La2Co2NiPtAs4 (C222)
functional: r2SCAN
remark: doubtful
GH: 40.99 GPa
E_VRH: 108.6 GPa
max. Γ phonon freq. (computed cell): 245.5 cm^-1
Voigt-Reuss-Hill Poisson ratio ν_VRH: 0.324
longitudinal sound speed in the polycrystalline material: 4.289 km/s
shear sound speed (polycrystalline): 2.187 km/s

Ba2HgS2Br2 (C2/m)
functional: HISS+SOC
GH: 4.41 GPa
E_VRH: 11.65 GPa
max. Γ phonon freq. (computed cell): 388.2 cm^-1
Voigt-Reuss-Hill Poisson ratio ν_VRH: 0.322
longitudinal sound speed in the polycrystalline material: 1.978 km/s
shear sound speed (polycrystalline): 1.013 km/s

BaSr3Pd (I4mm)
functional: PET-OMat-S (machine-learned potential)
GH: 7.98 GPa
E_VRH: 20.02 GPa
elastic constant C11: 31.73 GPa
elastic constant C12: 8.93 GPa
elastic constant C13: 6.67 GPa
elastic constant C33: 18.67 GPa

Al4BAs5 (R3m)
functional: PET-OMAD-S (machine-learned potential)
GH: 39.80 GPa
E_VRH: 101.5 GPa
elastic constant C11: 128.9 GPa
elastic constant C12: 48.78 GPa
elastic constant C13: 40.98 GPa
elastic constant C33: 159.3 GPa